DFT results

PET-OMat-S (machine-learned potential) run on TiSnSe₄, isolated sheet, -1.5% equibiaxial in-plane strain finished: lowest optical phonon at the zone centre (negative if imaginary) = -87.12 cm⁻¹
DFT-PBE run on orthorhombic perovskite BaTiO₃, +1.2% isotropic strain within the (100) plane finished: lowest optical phonon at the zone centre (negative if imaginary) = 127.1 cm⁻¹
optB88-vdW run on CuInSe2 [P-4m2] finished: lowest optical phonon at the zone centre (negative if imaginary) = 50.15 cm⁻¹
DFT-PBE run on cubic AlF₃ finished: lowest optical phonon at the zone centre (negative if imaginary) = 216.7 cm⁻¹, mean electronic relative permittivity = 1.895, long-wavelength refractive index (mean over directions) = 1.376, birefringence (extraordinary less ordinary index) = 0.000 [measured: AlF3 (R-3c): refractive index 1.376]
MACE-MPA-0 (machine-learned potential) run on SrCaFeTaO6 [F-43m] finished: lowest optical phonon at the zone centre (negative if imaginary) = -188.5 cm⁻¹
PET-OMat-S (machine-learned potential) run on Li₂CoCl₄ [Cmmm, No. 65], +1.6% uniaxial deformation along [100], cell otherwise fixed finished: lowest optical phonon at the zone centre (negative if imaginary) = 96.14 cm⁻¹
GFN1-xTB (tight binding) run on TaWMo2Se8 [Pmm2] finished: lowest optical phonon at the zone centre (negative if imaginary) = 17.95 cm⁻¹
DFT-PBEsol run on Mg₂ZnO₃ [I4/mmm, No. 139] finished: lowest optical phonon at the zone centre (negative if imaginary) = 159.9 cm⁻¹
MACE-MPA-0 (machine-learned potential) run on 4H-SiC, uniaxial [11̄00] strain of +1.6% finished: lowest optical phonon at the zone centre (negative if imaginary) = 185.9 cm⁻¹
DFT-PBE run on BaLaGaO₄ [I4mm, No. 107], uniaxial [001] strain of +1.5% finished: lowest optical phonon at the zone centre (negative if imaginary) = 71.90 cm⁻¹, mean electronic relative permittivity = 4.773, long-wavelength refractive index (mean over directions) = 2.185, birefringence (extraordinary less ordinary index) = 0.093
DFT (LDA) run on In₂AlAs₂Sb [Imm2, No. 44], uniaxial [001] strain of +1% finished: lowest optical phonon at the zone centre (negative if imaginary) = 45.94 cm⁻¹
MACE-MPA-0 (machine-learned potential) run on AuAgGa₂ [Fm3̄m, No. 225], with the lattice vectors of AuScGa₂ finished: lowest optical phonon at the zone centre (negative if imaginary) = 55.27 cm⁻¹
SevenNet-0 (machine-learned potential) run on ScYAl₂O₆ [R3, No. 146] finished: lowest optical phonon at the zone centre (negative if imaginary) = 146.9 cm⁻¹
DFT-PBEsol run on GaAl [R3̄m, No. 166], -2% isotropic strain within the (0001) plane (remark: doubtful: the k-mesh, or the interpolation on it, may be too coarse) finished: lowest optical phonon at the zone centre (negative if imaginary) = 68.61 cm⁻¹
PET-MAD-S 1.6 (machine-learned potential) run on Zn₄SSeTe₂ [Cm, No. 8] finished: lowest optical phonon at the zone centre (negative if imaginary) = 53.41 cm⁻¹
DFT (LDA) run on PtNiSi [F-43m], at 5 GPa finished: lowest optical phonon at the zone centre (negative if imaginary) = 209.6 cm⁻¹
EAM (force field) run on W₄Ag [I4/m, No. 87] finished: lowest optical phonon at the zone centre (negative if imaginary) = 121.8 cm⁻¹
DFT-PBE run on lonsdaleite Si, +0.5% isotropic strain within the (101̄0) plane finished: lowest optical phonon at the zone centre (negative if imaginary) = 104.1 cm⁻¹
MACE-MPA-0+D3(BJ) (machine-learned potential) run on In₄TeSe₂S [P3m1, No. 156] finished: lowest optical phonon at the zone centre (negative if imaginary) = 17.46 cm⁻¹
DFT-r2SCAN run on InAlPSb [R3m] finished: lowest optical phonon at the zone centre (negative if imaginary) = 55.12 cm⁻¹
Stillinger-Weber (force field) run on Hg6SSe5 [P3m1] finished: lowest optical phonon at the zone centre (negative if imaginary) = 22.40 cm⁻¹
MACE-MPA-0 (machine-learned potential) run on Ge₂ZrSnO₆ [Fm3̄m, No. 225] finished: lowest optical phonon at the zone centre (negative if imaginary) = -261.8 cm⁻¹
DFT-r2SCAN run on PbO, isolated sheet, uniaxial Δa/a0 = +2%, with a the shortest lattice vector finished: lowest optical phonon at the zone centre (negative if imaginary) = -60.29 cm⁻¹
SevenNet-l3i5 (machine-learned potential) run on TiVGeSi₃ [C2, No. 5] finished: lowest optical phonon at the zone centre (negative if imaginary) = 125.8 cm⁻¹
DFT-PBEsol run on PtP2 [C2/c] finished: lowest optical phonon at the zone centre (negative if imaginary) = 101.6 cm⁻¹
rev-vdW-DF2 run on BN [P6̄m2, No. 187], +1% isotropic strain within the (0001) plane finished: lowest optical phonon at the zone centre (negative if imaginary) = 52.40 cm⁻¹
MACE-MPA-0 (machine-learned potential) run on Fe₂CoPt [Cmmm, No. 65] finished: lowest optical phonon at the zone centre (negative if imaginary) = 88.27 cm⁻¹
DFT-PBE run on Ga₃AlN₄ [P3m1, No. 156] finished: lowest optical phonon at the zone centre (negative if imaginary) = 108.6 cm⁻¹
DFT-PBEsol run on Al₃PAs₂ [P3m1, No. 156], +1.2% isotropic strain within the (0001) plane finished: lowest optical phonon at the zone centre (negative if imaginary) = 66.24 cm⁻¹, mean electronic relative permittivity = 9.204
r2SCAN+rVV10 run on ScInN₂ [P4/mmm, No. 123] finished: lowest optical phonon at the zone centre (negative if imaginary) = 169.8 cm⁻¹
DFT-PBE run on rutile HfO2 [P42/mnm], +2% biaxial strain in the (001) plane, other dimensions held finished: lowest optical phonon at the zone centre (negative if imaginary) = 90.67 cm⁻¹, mean electronic relative permittivity = 4.635 [measured: unstrained HfO2 (phase not stated): electronic permittivity 4 (from refractive index squared)]
PBE+D3(BJ) run on tetradymite-type Sb₂SeTe₂, uniaxial [112̄0] strain of +1.5% finished: lowest optical phonon at the zone centre (negative if imaginary) = 49.16 cm⁻¹